First-principles data

Compound  Symmetry  Method  Result
monoclinic La<sub>2</sub>Cu(SeO<sub>3</sub>)<sub>4</sub>  P2<sub>1</sub>/c, monoclinic  r2SCAN shifted to the HSE06 gap  refractive index at 589 nm (perpendicular to the bc plane) 1.79; refractive index at 589 nm (along b) 1.82; refractive index at 589 nm (along c) 1.88
tetragonal CrSbO<sub>4</sub>  I-4m2, tetragonal  r2SCAN+U shifted to the HSE06 gap  refractive index at 589 nm (across c) 2.06; refractive index at 589 nm (along c) 2.05
Na6CoS4  P63mc  r2SCAN shifted to the HSE06 gap  refractive index at 589 nm (across c) 1.95; refractive index at 589 nm (along c) 1.94
monoclinic CaBiF<sub>5</sub>  C2/c, monoclinic  r2SCAN shifted to the HSE06 gap with spin–orbit coupling  refractive index at 589 nm (at 9° from c) 1.57; refractive index at 589 nm (nearly perpendicular to the bc plane) 1.60; refractive index at 589 nm (along b) 1.60
monoclinic LiSr<sub>2</sub>PuO<sub>6</sub>  P2<sub>1</sub>/c, monoclinic  r2SCAN shifted to the HSE06 gap  refractive index at 589 nm (at 17° from c) 2.18; refractive index at 589 nm (along b) 2.18; refractive index at 589 nm (at 19° from a) 2.20
monoclinic Y<sub>2</sub>Ti<sub>2</sub>SiO<sub>9</sub>  C2/m, monoclinic  r2SCAN shifted to the HSE06 gap  refractive index at 589 nm (along c) 2.03; refractive index at 589 nm (perpendicular to the bc plane) 2.11; refractive index at 589 nm (along b) 2.13
monoclinic Na<sub>2</sub>La<sub>2</sub>PaSe<sub>6</sub>  C2/m, monoclinic  r2SCAN+rVV10 shifted to the HSE06 gap  refractive index at 589 nm (perpendicular to the ab plane) 2.29; refractive index at 589 nm (along b) 2.65; refractive index at 589 nm (along a) 2.67
orthorhombic Ba<sub>5</sub>P<sub>2</sub>O<sub>2</sub>  Ima2, orthorhombic  r2SCAN+rVV10 shifted to the HSE06 gap  refractive index at 589 nm (along a) 2.99; refractive index at 589 nm (along b) 3.09; refractive index at 589 nm (along c) 2.97
tetragonal MgZnSn<sub>2</sub>As<sub>4</sub>  I-4, tetragonal  r2SCAN+rVV10 shifted to the HSE06 gap  refractive index at 589 nm (across c) 4.05; refractive index at 589 nm (along c) 4.08
triclinic Na<sub>2</sub>PdSnF<sub>8</sub>  P-1, triclinic  r2SCAN shifted to the HSE06 gap  refractive index at 589 nm (at 44° from b) 1.43; refractive index at 589 nm (at 26° from c) 1.49; refractive index at 589 nm (at 44° from a) 1.54
triclinic C<sub>8</sub>H<sub>28</sub>Cu<sub>2</sub>N<sub>12</sub>O<sub>6</sub>S<sub>6</sub>  P-1, triclinic  r2SCAN+rVV10 shifted to the HSE06 gap  refractive index at 589 nm (at 43° from a) 1.77; refractive index at 589 nm (at 23° from b) 1.84; refractive index at 589 nm (at 29° from c) 1.88
Cs2SrU3S8  R3m  r2SCAN+rVV10 shifted to the HSE06 gap  refractive index at 589 nm (across c) 2.61; refractive index at 589 nm (along c) 1.90